Calculated properties

formula & space group & theory & result \\
\hline
Ru$_{2}$AlSi$_{2}$(110) & P4/mmm, tetragonal & DFT-r2SCAN & surface energy 2.25 J/m2 \\
Ac$_{2}$Si$_{2}$S$_{7}$ & Pc, monoclinic & DFT-r2SCAN & calculated band gap 3.02 eV \\